At the DFT (r2SCAN) level, MnPd6Al in P4/mmm shows a Mn 3d electron count per atom (filled states) of 5.4, a manganese 3d band centre (filled states only, Fermi level at zero) of -2.90 eV, a Pd 4d electron count per atom (filled states) of 9.3, a palladium 4d band centre (filled states only, Fermi level at zero) of -2.78 eV, an Al 3p electron count per atom (filled states) of 1.9 and an aluminum 3p band centre (filled states only, Fermi level at zero) of -3.92 eV.

At the hybrid DFT (HSE06) level, monoclinic lithium aluminum chromium oxide Li4AlCrO6 in No. 5 shows a calculated bandgap energy of 1.98 eV.

According to DFT (r2SCAN), trigonal lithium dysprosium antimonide Li3DySb2 in No. 164 has a dip position in the reflection spectrum of 470 nm and a R_min at the reflectivity dip of 37 %.

According to DFT (r2SCAN), CdInIO6 in P-31c has a volume of 13.0 Å3/atom.